Simulation summary

Calculations on BaSr2Al3Ge3H3 [#146] with DFT-PBEsol yield a formation energy from the elements of -0.55 eV atom⁻¹.
Calculations on HfZrBSi [P4/mmm] with DFT-PBEsol yield a formation energy from the elements of -0.41 eV atom⁻¹.
Calculations on CdZnS2 [#156] with PET-OMAD-S (machine-learned potential) yield a formation energy from the elements of -0.70 eV atom⁻¹.
Calculations on Pt2Ga3 [#164] with PET-OMat-S (machine-learned potential) yield a formation energy from the elements of -0.59 eV atom⁻¹.
With DFT-PBEsol, we obtain for HfTaC2 [#187] a formation energy from the elements of -0.59 eV atom⁻¹.
With PBE+D3(BJ), we obtain for AgSn3 [#187] (remark: doubtful: it includes the strain energy of another functional's geometry) a formation energy from the elements of 0.00 eV atom⁻¹.
Calculations on LaAuGa [P63/mmc] with DFT-r2SCAN yield a formation energy from the elements of -0.85 eV atom⁻¹.
Calculations on titanium(III) nitride with DFT-PBEsol yield a formation energy from the elements of -1.93 eV atom⁻¹. When it is measured, the formation enthalpy is -336 kJ/mol (NaCl type, 298 K).